Calculated properties

According to GGA-PBE, tetragonal Pb₂HfRuO₆ in No. 87 ((110) biaxial strain, ε = -1.2%) has a magnetization M of 0.20 μB per atom.
At the GGA-PBE level, monoclinic ordered Ge₀.₃₇₅Si₀.₆₂₅ in No. 15 shows an average volume per atom of 21.7 Å3/atom.